Calculated properties

Calculations on adsorbed Si3H8 on alpha-cristobalite SiO2(101), 4.9 single SiOH/nm² (adsorbed without dissociation, 0.61/nm²) with r²SCAN+rVV10 yield a shortest non-bonded adsorbate H to surface Si distance of 3.08 Å. Calculations on HNMe2 adsorbed on Si(100)-(2×1), with one H on each dimer atom (adsorbed without dissociation, 0.85/nm²) with r²SCAN+rVV10 yield a shortest non-bonded adsorbate H to surface Si distance of 3.02 Å.